Calculated properties

rhombohedral HgPb4S5 in R-3m; LDA; directional harmonic mean hole mass ⟨1/mh*⟩⁻¹: 0.335 m_0
tetragonal CuPtW in I4mm; HSE06; N(E) within ~0.2 eV of EF: 0.316 states/eV per atom; mean magnitude of the group velocity on the Fermi surface: 6.538 10⁵ m/s